Calculated properties

Q: What does r2SCAN give for ZnCdMgO$_3$ (No. 129)?
A: The net magnetic moment is 0.00 μB/atom.